Calculated properties

Compound; Symmetry; Method; Near-Fermi-level density of states (DOS, window half-width ≈ 0.2 eV) [states/eV per atom]; ⟨vF⟩ [10⁵ m/s]
TaPt2; No. 71; WC; 0.517; 6.134